compound  symmetry  method  result
caesium tellurite (Cs2TeO3)  P6_3cm  r2SCANh  average volume per atom 24.7 Å^3/atom
TlSrBr3  Pnma  r2SCAN  average volume per atom 36.8 Å^3/atom
Sr2AsI2  C2/m  r2SCAN+rVV10  crystal density 4.54 g/cm³; decomposition energy ΔE_d (compound minus competing phases) 25 meV atom⁻¹; atomization energy per atom 3.64 eV/atom
Sr2HfZrO6  I4/m  HSE06  calculated minimum direct energy gap 5.53 eV; crystal density 6.53 g/cm³